RbCrF6 in R-3, rhombohedral by BLYP => formation energy -2.71 eV per atom
TiVSn in I4/mmm, tetragonal by LDA (remark: doubtful: it includes the strain energy of another functional's geometry) => formation energy -0.18 eV per atom
PdPt7Zn3 in Cm, monoclinic by PBEsol => formation energy -0.29 eV per atom
Cs3RbOBr2 in Immm, orthorhombic by PBEsol => formation energy -1.53 eV per atom
ordered Mg0.75Zn0.25Se in I-42m, tetragonal by SCAN+rVV10 => formation energy -1.25 eV per atom
Zr2Pd2AlSb in I-42d, tetragonal by SevenNet-l3i5 (machine-learned potential) => formation energy -0.79 eV per atom
Pb2Sn2SeSTe2 in Pmm2 by SG4 => formation energy -0.37 eV per atom
Pb4Sn2S2Te3Se in Amm2 by MACE-MPA-0 (machine-learned potential) => formation energy -0.39 eV per atom